Calculations on an O vacancy with added 2 H near the interface of amorphous Al2O3 on bixbyite In2O3(001) (2.4 Å into the bixbyite In2O3 from interface 1) with DFT-HSE06 (remark: one site in one model; not checked against measurements) yield a binding energy (positive if bound) relative to 2 separate atoms of interstitial H 7.3 Å into the bixbyite In2O3 (Fermi level at the CBM of bixbyite In2O3) of 0.30 eV.